{"compound": "amorphous In2O3", "system": "In atom (bonded to 6 O; 2.78 Å from the defect) at interstitial H (charge +1; as a hydroxyl; nearest metals In at 2.6 Å, In at 2.6 Å, In at 2.6 Å, In at 2.7 Å and In at 2.8 Å)", "method": "HSE06 on r2SCAN geometries", "remark": "such values missed their lab check, which had only other elements; a learned potential made the glass", "¹¹⁵In quadrupole coupling C_Q (eQV_zz/h) [MHz]": -257}
{"compound": "Ru(acac)3 adsorbed on Ru(10-15) precovered with 4.1 CH3 per nm²", "system": "1.69 nm² cell, acac: acetylacetonate", "method": "rev-vdW-DF2", "shortest bond from adsorbate Ru to surface Ru [Å]": 2.59, "nearest surface Ru distance from adsorbate O [Å]": 1.99, "nearest surface Ru distance from adsorbate C [Å]": 2.23, "maximum C–C bond distance in the adsorbate [Å]": 1.52, "longest Ru-O bond length in the adsorbate [Å]": 2.10, "longest C-O bond length in the adsorbate [Å]": 1.36}
{"compound": "a-InZnO (In:Zn = 5:1)", "system": "O atom (bonded to 3 In; 3.08 Å from the defect) at an O vacancy with one H 2.1 Å away (charge -1; as H on metal; the missing O was bonded to 3 In; the metals nearest to the vacant site are In at 1.7 Å, In at 1.8 Å, In at 2.2 Å, In at 3.6 Å and In at 3.9 Å)", "method": "DFT-r2SCAN", "remark": "not checked against measurements; a learned potential made the glass; the structure isn't a minimum in HSE06; metals trap two of the electrons, and in HSE06 such forms are almost never as stable as charge +1; without the cell's charged background, about 0.2 eV higher per unit of positive charge; with the core hole its sign may differ", "initial-state O 1s core-level binding energy shift relative to the O average in the defect-free film [eV]": -0.22, "initial-state O 1s core-level binding energy shift relative to the same atom in the defect-free structure [eV]": 0.27}
{"compound": "single Cl adatom on bare rutile TiO2(110)", "method": "DFT-PBEsol", "remark": "the same calculation in r2SCAN+rVV10 missed its lab check on barriers; depends on the slab's thickness", "activation energy for adatom hopping along the easiest direction [eV]": 0.369, "ΔE_hop, second easiest direction [eV]": 0.738}
{"compound": "the reaction Hf(N(CH3)2)3(NH2)(Cp)* → Hf(N(CH3)2)3(Cp)* + NH2* on Hf/N-terminated HfN(100)", "method": "rev-vdW-DF2", "remark": "this method missed its lab check; only an estimate, as no saddle converged", "activation energy from the adsorbed reactant [eV]": 0.90}
{"compound": "gallium sesquioxide (Ga2O3)", "space_group": "R-3c", "system": "α-Al2O3 structure type, tensile axis ∥ [0001], other σij = 0", "method": "DFT-r2SCAN", "remark": "past the first instability in r2SCAN", "d_min(Ga–O) at peak stress (neighbor pairs of the unstrained lattice) [Å]": 1.94, "d_max(Ga–O) at peak stress over pairs that are neighbors at zero strain [Å]": 2.29}
{"compound": "Ge(110), with one H on each top Ge atom", "system": "etch step (*Ge)(*GeH)Ge(OH)2 + H2O(g) + H2O(g) → (*Ge)Ge(OH)3 + *GeH2 + H2O(g) (H2O breaking the Ge-Ge chain bond, with a second H2O as the proton's relay; once the site has reacted with 1 H2O), 1.36 nm² cell", "method": "HSE06-D3(BJ)//r2SCAN+rVV10 with a ωB97M-V cluster correction", "remark": "r2SCAN+rVV10 missed its lab check on barriers; a higher saddle may lie on the way; the saddle covers only a later part of the step; the saddle covers only part of the step", "reverse activation energy relative to the adsorbed products [eV]": 0.98}
{"compound": "pristine Mo(110)", "system": "band of the Mo-O stretch of O bonded to C and three Mo (the higher in wavenumber of 2 such; one mode per cell) at the reacting site before the step OMe* + H* → MeOH (earlier: MeOH dissociates at a bond to H), 1.1 nm² per periodic cell", "method": "DFT-PBEsol", "remark": "not checked against measurements", "IIR per cell (E ⊥ surface) [km/mol]": 0.0}
{"compound": "amorphous In-Ga-Zn oxide (In:Ga:Zn = 1:3:6)", "system": "O atom (bonded to 4 Zn at 1.93 to 2.11 Å), defect-free, quenched sample 7", "method": "HSE06 on r2SCAN geometries", "remark": "such values missed their lab check; a learned potential made the glass", "¹⁷O quadrupole coupling constant (C_Q) [MHz]": 1.52}
{"compound": "BeSe", "space_group": "F-43m", "system": "in shear on (111) along [11-2], other stresses relaxed", "method": "RPBE", "remark": "not checked against measurements; another distortion may set in much earlier", "γ_eng at τ_peak [%]": 43.8}
{"compound": "atomic H on Al/Sc-terminated Al3Sc(111) precovered with 3.0 cyclopentadienyl (Cp) groups per nm²", "system": "slab cell with a surface area of 2.03 nm²", "method": "r2SCAN+rVV10//rev-vdW-DF2", "remark": "the same calculation in rev-vdW-DF2 missed its lab check on clean surfaces; the surface itself rearranges; may include a further rebuilding of the surface; the clean surface's cell may differ in width", "ΔΔE_ads vs. clean surface (positive = weaker binding) [eV]": 0.12}
{"compound": "amorphous In-Ga-Zn-O (In:Ga:Zn = 3:1:2)", "system": "O atom (bonded to 1 Ga and 3 Zn; 3.80 Å from the defect) at interstitial H (charge +1; as a hydroxyl; nearest metals Zn at 2.5 Å, In at 2.5 Å, In at 2.8 Å, In at 2.9 Å and Ga at 2.9 Å)", "method": "HSE06 on r2SCAN geometries", "remark": "such values missed their lab check; a learned potential made the glass", "¹⁷O quadrupole coupling constant (C_Q) [MHz]": -3.14}
{"compound": "*SiH3N(CH3)2 decomposition to *N(CH3)2 + *SiH3 over the Si-terminated (10-12) facet of TaSi2 already covered by 6.5 I adatoms per nm²", "system": "slab cell with a surface area of 1.53 nm²", "method": "harmonic transition-state theory on RPBE//rev-vdW-DF2", "remark": "the surface itself rearranges; an adsorbed state may be short-lived; it may split as it lands; the layer rearranges into a higher form than its reference, and a lower one may exist; the search may have missed a lower arrangement of the layer; may be too fast, as any rise to the separated fragments isn't counted; the reactant is unbound in this method, so this means little", "log10(kf/s⁻¹) at 200 °C": -34.9, "log10(kf/s⁻¹) at 300 °C": -27.2, "log10(kf/s⁻¹) at 400 °C": -21.8}
{"compound": "an extra F atom in amorphous Ta50N32O18", "system": "in one cell, at the most stable site, with nearby atoms Ta 2.09, Ta 2.12, Ta 2.23, O 2.40 Å away", "method": "DFT-r2SCAN", "remark": "a learned potential made the glass", "F net atomic charge (Bader partitioning) [e]": -0.76, "est. partial vol. of F [Å^3]": 4.2, "maximum host-atom displacement (O atom) [Å]": 0.12}
{"compound": "zinc-blende InP", "space_group": "F-43m", "system": "C on P's site next to S on P's site, charge 0, atom: S with 4 In at 2.63 to 2.75 Å, part of the defect", "method": "DFT-r2SCAN", "ground-state partial charge on sulfur from Bader analysis [e]": -0.89}
{"compound": "wurtzite gallium mononitride", "system": "O_N–Li_Ga complex, charge +1, spin 1, about C1 symmetry, nucleus: N with 3 Ga at 1.90 to 1.92 Å and 1 Li at 1.94 Å, 3.35 Å from the atom with the most spin", "method": "DFT-HSE06", "¹⁴N Fermi contact hyperfine constant [MHz]": 3.76, "dipolar hyperfine coupling T of ¹⁴N (A∥ = A_iso + 2T) [MHz]": 2.02, "¹⁴N nuclear quadrupole coupling constant [MHz]": -1.35, "EFG asymmetry (Vxx − Vyy)/Vzz": 0.11, "local spin population from Voronoi analysis [electrons]": 0.086, "atomic s spin population ρs (PAW sphere) [electrons]": 0.004}
{"compound": "ZnF2(110) with a single extra ZnF2 formula unit", "system": "reaction Zn* + F* + Si(CH3)3(OCH3)(g) → Zn(OCH3)* + SiF(CH3)3(g) at the added Zn atom (originally bonded to 5 F), 1.65 nm² slab cell", "method": "HSE06-D3(BJ)//r2SCAN+rVV10", "remark": "not checked against measurements", "reaction energy of ligand uptake [eV]": -0.43}
{"compound": "monoclinic zirconium(IV) oxide", "space_group": "P2_1/c", "system": "point defect Pd_Zr, charge -3, spin 1/2, about C1 symmetry, nucleus: Zr with 7 O at 2.06 to 2.32 Å, 2.93 Å from the atom with the most spin", "method": "DFT-HSE06", "remark": "not checked against measurements", "⁹¹Zr nuclear quadrupole coupling constant (NQCC) [MHz]": 19.0, "EFG asymmetry (Vxx − Vyy)/Vzz": 0.49}
{"compound": "dipalladium silicide (Pd2Si)", "space_group": "P-62m", "system": "Fe2P-type, (0001)[-12-10] shear, other stress components relaxed", "method": "DFT-r2SCAN", "remark": "this method missed its lab check", "ideal shear strength τ_max (first peak of true stress vs. strain) [GPa]": 10.0, "normalized ideal shear strength τ_max/G": 0.097}
{"compound": "amorphous HfO2 with 6.7 OH per nm², then modified (OH replaced by F: 5.0 per nm²)", "system": "recoil ejection of HfF from the surface, kick along the outward normal to the group HfF as a whole with ligands that it shared with its neighbours, which has 5 Hf-O and 1 F-Hf bonds to the surface and whose Hf lies 4.36 Å below the highest atom, 1.19 nm² cell at 0 K, one trajectory after a recoil of 26.71 eV, the departing fragment being the kicked atoms with any ligands that hung on them, less any that have broken away", "method": "r2SCAN molecular dynamics", "remark": "may be off, as the trajectory didn't conserve energy well; a learned potential made the glass", "backward pull on the departing fragment at 10.3 fs [eV/Å]": 5.27, "backward pull on the departing fragment at 20.8 fs [eV/Å]": 5.99, "backward pull on the departing fragment at 32.8 fs [eV/Å]": 7.70, "backward pull on the departing fragment at 44.8 fs [eV/Å]": 9.50, "backward pull on the departing fragment at 58.3 fs [eV/Å]": 6.27, "backward pull on the departing fragment at 76.3 fs [eV/Å]": 3.55}
{"compound": "(0001)-oriented hexagonal La2O3 with a hydroxylated surface carrying 10.0 OH sites per nm²", "system": "Cl atom (in Cl2HSi; bonded to Si; accepting an H bond from O; one of 2 alike) of reacted SiHCl3 (split into Cl2HSi (on O) and Cl (on La)), adsorbed at a surface density of 0.83 × 10¹⁴ per cm²", "method": "PBEsol ΔSCF on r2SCAN+rVV10 geometries", "remark": "its lab check passed, but had no case like this; one of several forms of this termination; the surface is metastable, as it has a lower form; other products may be lower; a little less sure, as it converged slowly", "BE(Cl 2p3/2) relative to E_vac of the surface prior to adsorption (single-line experimental calibration) [eV]": 203.98}
{"compound": "Si2H6* dissociation to SiH3SiH2* + H* on the (110) face of Si-terminated Mo3Si carrying 3.7 N(CH3)2 per nm²", "system": "slab cell with a surface area of 1.35 nm²", "method": "rev-vdW-DF2", "remark": "the saddle has no imaginary mode on a rigid slab; the layer rearranges into a higher form than its reference, and a lower one may exist; the search may have missed a lower arrangement of the layer", "Si–H distance in the transition state, breaking bond [Å]": 2.07, "net adsorbate charge at the transition state from Bader analysis [e]": -1.00, "ZPVE correction to the forward barrier height [eV]": -0.08}
{"compound": "gaseous Pt(CO)2(thf)", "system": "name: dicarbonyl(tetrahydrofuran)platinum", "method": "binary-encounter-Bethe (BEB) theory on G0W0 levels//ωB97X-D3(BJ)", "remark": "not checked against measurements", "total ionisation cross section σ_ion for 70 eV electrons [Å²]": 26.1, "total ionisation cross section σ_ion for 100 eV electrons [Å²]": 25.8, "total ionisation cross section σ_ion for 200 eV electrons [Å²]": 21.1, "total ionisation cross section σ_ion for 500 eV electrons [Å²]": 12.7, "total ionisation cross section σ_ion for 1000 eV electrons [Å²]": 7.78}
{"compound": "gas-phase protolysis TaH(NH2)2Cp2 + NH3 → Ta(NH2)3Cp2 + H2", "method": "r2SCAN-D4//ωB97X-D3(BJ)", "remark": "the same calculation in ωB97M-V missed its lab check on transition metals' reaction enthalpies", "ΔrH(298 K) [kJ/mol]": -26.1}